aqueous oxidation of the Si-H bond of Si(SiH3)3-H (a cluster model of silicon) by H2O2 with F⁻, 3 further explicit waters, etchant at 1 mol/L, its parts already together, multistep oxidation
functional: ωB97M-V/SMD//B3LYP-D4
remark: this method missed its lab check
Gibbs free energy barrier at 25 °C (largest rise from the reactants or any preceding minimum): 127.4 kJ mol⁻¹
decadic logarithm of the Eyring–Polanyi rate per bond in s⁻¹ at 25 °C with the pre-formed etchant complex at 1 mol dm⁻³: -9.5

bare Ru(0001), reaction HfCl4 → HfCl3* + Cl* at a full inhibitor layer of N,N-dimethylaniline (bound by PhNMe2 → C8H10N* + ½ H2; 1.9 per nm²), 1.57 nm² cell
functional: optB88-vdW//r²SCAN+rVV10
remark: not checked against measurements; the inhibitors move aside, over an unknown barrier; the top may be a constrained point on the way into the layer
ETS relative to the separated reactants: 0.62 eV
inhibitor-induced shift in transition-state energy (inhibited minus uninhibited surface, each at its best site): 2.86 eV

polar orthorhombic (Pca21) ZrO2 with Y on 12.5% of the cation sites and Nb on 12.5% of the cation sites, stress-free, one quasi-random Zr24Y4Nb4O64 cell, uniform polarization reversal with oxygen crossing the cation planes, through Pbcm
functional: r²SCAN+rVV10
remark: this method missed its lab check; real films switch at far lower fields
Ec (intrinsic, max. path slope, forward): 13.1 MV/cm
Ec,int from the path's maximum slope, backward direction: 13.4 MV/cm

ZrO2, antipolar o-phase (Pbca), Ge on 3.12% of cation sites, 1.56% of O sites vacant and uncompensated, stress-free, one quasi-random Zr31GeO63 cell
functional: GGA-PBEsol
remark: not checked against measurements
E − E_Pca2_1: -5.2 meV per formula unit

Si-Si bond cleavage in SiH2(OH)-SiH3 (a cluster model of silicon) by HF in aqueous solution, 3 further explicit waters, etchant at 1 mol/L, associative path
functional: ωB97M-V/SMD//B3LYP-D4
remark: this method missed its lab check
gas-phase electronic contribution to ΔG‡ at 25 °C: 92.9 kJ mol⁻¹
continuum solvation contribution to the Gibbs energy of activation at 25 °C: -57.8 kJ mol⁻¹
ZPE correction to the activation free energy at 25 °C: 2.2 kJ mol⁻¹
thermal enthalpy term in the activation free energy at 25 °C: 0.3 kJ mol⁻¹
contribution of the entropy of activation to ΔG‡ at 25 °C (−TΔS‡): 44.9 kJ mol⁻¹

Pt(MeCp)Me3 adsorbed on amorphous InGaZnO4 with 6.9 OH per nm², coverage 0.86 per nm², intact
functional: HSE06-D3//r²SCAN+rVV10
remark: not checked against measurements; one small patch, and a learned potential made the glass; the surface is metastable, as it has a lower form
Ead (negative values indicate attraction to the surface): -1.06 eV

Al(N(CH3)2)2* + RuCl2(CO)3* → Al(N(CH3)2)2Cl* + RuCl(CO)3* on the Al-terminated RuAl(100) surface
functional: harmonic transition-state theory on optB88-vdW//rev-vdW-DF2
remark: the same calculation in rev-vdW-DF2 missed its lab check on barriers; close to its periodic image, so may depend on the cell's size; a lower path, on which other bonds change too, may exist; a lower minimum lies just before the saddle
log10 of the forward reaction rate per site in s⁻¹ at unit coverages and 200 °C: 11.1
log10 of the forward reaction rate per site in s⁻¹ at unit coverages and 300 °C: 11.3
log10 of the forward reaction rate per site in s⁻¹ at unit coverages and 400 °C: 11.5

molybdenum thermal ALD on the Mo(321) surface by alternating MoO2I2 and H2O pulses, doses: 10 Pa for 2 s then 100 Pa for 10 s, with 5 s purges
functional: a mean-field microkinetic model on rev-vdW-DF2 (worse than guessing on published processes)
remark: this model missed its lab check; every site acts as a step edge in the model; saturation is unsure, as dense layers rebuild the surface; no growth of Mo, with solid MoO2 favoured; that may be false, as this functional puts deposition too far uphill; the precursor alone deposits more if its residues can form a compound
net Mo gain per ALD cycle at a substrate temperature of 300 °C: 0.00 atoms/nm²

fluorine adatom layer on (110)-oriented tetragonal-phase MoSi2 with Mo/Si surface termination, 1.25 nm² cell
functional: rev-vdW-DF2
remark: not checked against measurements; the surface itself rearranges; at best metastable in rev-vdW-DF2
ΔEf per adsorbate at 11.2 nm^-2 vs. F2(g), mean: -3.47 eV
ΔEf per adsorbate at 13.6 nm^-2 vs. F2(g), mean: -3.37 eV

the gas-phase ion-pair formation e⁻ + Ru(acac)(CO) → Ru(CO)⁺ + acac⁻ + e⁻, acac: acetylacetonato
functional: r²SCAN-D4//ωB97X-D3(BJ)
remark: not checked against measurements
minimum energy thermochemically required for the reaction at 0 K: 8.98 eV

W(110) with 3.5 Cl per nm² on its terrace, etch step *WOCl + *Cl → WOCl2(g) (the W is an adatom, and takes Cl from the terrace), 1.13 nm² cell
functional: r²SCAN+rVV10
remark: not checked against measurements; the open-shell product is less sure
overall barrier including desorption (largest rise from any state to a later one): 6.34 eV

Si0.5Ge0.5(100)-(2×1), with one H on each dimer atom, etch step (*Ge)(*Si)Si(OH)2 + H2O(g) → (*Ge)Si(OH)3 + *SiH (H2O breaking the Si-Si back bond; once the site has reacted with 1 H2O), at the Si that starts bonded to O at 1.64, O at 1.65, Si at 2.36 and Ge at 2.41 Å, whose 2.36 Å bond breaks, 1.22 nm² cell
functional: r²SCAN+rVV10
remark: not checked against measurements; one random arrangement of the alloy
binding energy of the reactant to the surface (negative if bound): -0.50 eV
reaction energy ΔEr (product relative to isolated reactants): -0.96 eV